Within r²SCAN, θ-CuAl2 with Cl substituted on Al sites at the (101)[010] symmetric tilt grain boundary (solute on the Al site 2.4 Å away from the interface plane, boundary area of 0.92 nm² per solute atom) (remark: not checked against measurements; a lower structure of the clean boundary exists; the solute relaxes over 1 Å off that site) is found to have a ΔE_seg from a substitutional site in bulk CuAl2 (negative = attractive) of -0.38 eV.